DFT results

Calculations on the V_N–B_Al pair in wurtzite aluminum nitride (#186) (charge +2, spin 1/2, about Cs symmetry, nucleus: N with 4 Al at 1.83 to 1.93 Å, 3.12 Å from the atom with the most spin, mean of 2 alike) with HSE yield an isotropic ¹⁴N hyperfine coupling a of 4.97 MHz, an axial ¹⁴N hyperfine coupling b (A∥ = a + 2b) of 1.36 MHz, a quadrupole coupling eQVzz/h of ¹⁴N of 0.39 MHz, a field-gradient asymmetry η of 0.60, a net spin on the atom (in its Voronoi cell) of 0.026 electrons and a net s spin on the atom (in its PAW sphere) of 0.002 electrons.
Calculations on the C_N–B_N pair in h-boron nitride (at the measured lattice, charge 0, spin 1/2, about C1 symmetry, nucleus: N with 3 B at 1.47 to 1.48 Å, 2.76 Å from the atom with the most spin) with PBEsol on HSE06 geometries yield an isotropic ¹⁴N hyperfine coupling a of 1.33 MHz, an axial ¹⁴N hyperfine coupling b (A∥ = a + 2b) of 1.08 MHz and a net spin on the atom (in its Voronoi cell) of 0.019 electrons.